DFT results

At the HSE06 hybrid DFT level, tetradymite-type Bi2SeTe2 shows a theoretical E_g of 0.7 eV. When it is measured, the band gap is 0.3 eV (n-type).
At the r2SCAN meta-GGA level, Ni16Si7Ta6 [Fm-3m, cubic] shows a theoretical E_g of 0.0 eV.
According to HSE06 hybrid DFT, Y2Bi2Te3 [R-3m] has a theoretical E_g of 0.0 eV.
According to r²SCAN+U, Li2Ni4TeO8 [I4/mmm] has a theoretical E_g of 2.7 eV.